Computed values

[r2SCAN+rVV10 on rescaled PBEsol geometries] cubic TiN (112) surface in Fm-3m, N-terminated (111) vicinal, no reconstruction, lowest-energy step termination at mid-range μ in PBEsol, lowest CN = 3 (N), N step excess of −0.33 atoms per period over bulk and terrace contributions (remark: not checked against measurements): E_vac − EF = 5.35 eV [experimental value: TiN (Fm-3m): work function 3.75 eV]
[RPBE on rescaled PBEsol geometries] hexagonal Ru (3-1-20) surface in P6_3/mmc, vicinal surface without reconstruction, (10-10) terraces ending in two closely spaced planes, edge termination ranked second in stability by PBEsol, whose most undercoordinated atom is 5-coordinate Ru (remark: not checked against measurements): E_vac − EF = 4.14 eV [experimental value: Ru (hcp, P63/mmc): work function 4.71 eV (298 K)]